First-principles data

| compound | case | theory | remark | result |
|---|---|---|---|---|
| oxygen vacancy (V_O) close to the interface between amorphous SiO2 and amorphous InGaZnO4 | 1.6 Å from interface 1 in a-SiO2, coordinated by 2 Si and 1 Zn | r²SCAN | one site in one model; one charge is only metastable; a nearby site is lower; a lower state of another sort isn't counted; the same calculation in HSE06 missed its lab check | +2/+1 CTL referenced to the VBM of amorphous InGaZnO4 3.90 eV |
| an O vacancy with added N near the interface of amorphous Al2O3 on amorphous InGaZnO4 | 0.4 Å into the amorphous Al2O3 from interface 2 | r²SCAN | one site in one model; includes a wider rearrangement of the stack; an unsure charge correction; the same calculation in HSE06 missed its lab check | +4/+2 CTL referenced to the VBM of amorphous InGaZnO4 0.90 eV |